Simulation summary

r2SCAN+U gives orthorhombic Sr₂La₆Cu₃TiO₁₆ (space group Cmmm, No. 65) an average Bader volume of Sr of 16.6 Å3, an average Bader volume of La of 18.0 Å3, an average Bader volume of Cu of 8.3 Å3, an average Bader volume of Ti of 6.5 Å3 and an average Bader volume of O of 13.0 Å3.
r²SCAN gives CrIr2Pt (space group P4/mmm) an average Bader volume of Cr of 8.9 Å3, an average Bader volume of Ir of 15.7 Å3 and an average Bader volume of Pt of 15.8 Å3.
r2SCAN+rVV10 gives rhombohedral Y₂GeAt₂ (space group R3̄m, No. 166) an average Bader volume of Y of 16.8 Å3, an average Bader volume of Ge of 36.7 Å3 and an average Bader volume of At of 49.5 Å3.
r²SCAN gives tetragonal Fe₂Sb (space group P4/nmm, No. 129) an average Bader volume of Fe of 12.4 Å3 and an average Bader volume of Sb of 24.2 Å3.
r2SCAN+rVV10 predicts that trigonal BiPtTe (space group P3m1, No. 156) has an average Bader volume of Bi of 26.5 Å3, an average Bader volume of Pt of 22.8 Å3 and an average Bader volume of Te of 28.1 Å3.
r²SCAN predicts that Sc4SiSe2S (space group P2/m) has an average Bader volume of Sc of 11.3 Å3, an average Bader volume of Si of 29.1 Å3, an average Bader volume of Se of 29.3 Å3 and an average Bader volume of S of 25.9 Å3.
r²SCAN predicts that orthorhombic Ca₄Pd₅P₅ (space group Cmcm, No. 63) has an average Bader volume of Ca of 13.2 Å3, an average Bader volume of Pd of 20.7 Å3 and an average Bader volume of P of 20.9 Å3.
r²SCAN gives tetragonal Hf₆MoPt (space group I4/mmm, No. 139) an average Bader volume of Hf of 19.0 Å3, an average Bader volume of Mo of 21.3 Å3 and an average Bader volume of Pt of 25.3 Å3.
r2SCAN+rVV10 gives triclinic C₆H₃CsN₂O₆ (space group P1̄, No. 2) an average Bader volume of Cs of 34.2 Å3, an average Bader volume of C of 8.5 Å3, an average Bader volume of O of 15.5 Å3, an average Bader volume of N of 7.2 Å3 and an average Bader volume of H of 4.4 Å3.
r²SCAN gives K2LiNbO4 (space group C2/m) an average Bader volume of K of 20.4 Å3, an average Bader volume of Li of 3.1 Å3, an average Bader volume of Nb of 12.0 Å3 and an average Bader volume of O of 19.7 Å3.
r2SCAN+rVV10 gives KCdScCl6 (space group P-31c) an average Bader volume of K of 21.6 Å3, an average Bader volume of Cd of 15.8 Å3, an average Bader volume of Sc of 9.6 Å3 and an average Bader volume of Cl of 33.5 Å3.
r²SCAN gives BaPd3O4 (space group Pm-3n) an average Bader volume of Ba of 18.3 Å3, an average Bader volume of Pd of 15.5 Å3 and an average Bader volume of O of 10.4 Å3.